Computed values

At the r²SCAN level, ZnSn2O3 in P21/m shows a me* of 0.66 m_e.
At the r2SCAN+SOC level, Mg3CdSeTe3 in Amm2 shows a me* of 0.18 m_e.
At the r²SCAN level, Mg3Be2Se5 in R3m (remark: doubtful) shows a me* of 0.22 m_e.
At the r2SCAN+rVV10 level, RuZrI6 in P31m shows a me* of 1.24 m_e.
At the r2SCAN+D3(BJ)-ATM level, CaSr3Cl8 in I4/mmm (remark: doubtful) shows a me* of 0.69 m_e.
According to LDA, MgBa2O2Cl2 in C2/m has a me* of 0.37 m_e.
According to PBEsol, CdMg3O4 in P3m1 has a me* of 0.32 m_e.
According to r²SCAN, W2YNaO8 in I-4 (remark: doubtful) has a me* of 2.18 m_e.
According to WC, Sn6SiO8 in F-43m has a me* of 0.45 m_e.
According to r²SCAN, MgHg2Te3 in Imm2 has a me* of 0.06 m_e.
According to LDA, TiHfMg2N4 in P2/m (remark: doubtful) has a me* of 0.37 m_e.
At the r²SCAN level, TaCs3O2S2 in Imm2 shows a me* of 0.56 m_e.